## Co$_3$VSi$_4$ [R3]
GGA-PBEsol results
lowest zone-centre optic mode frequency (negative when imaginary): 149.5 cm-1

## NbVAu2 [P4/mmm], +0.75% biaxial strain in the (110) plane
GGA-PBEsol results
lowest zone-centre optic mode frequency (negative when imaginary): 81.58 cm-1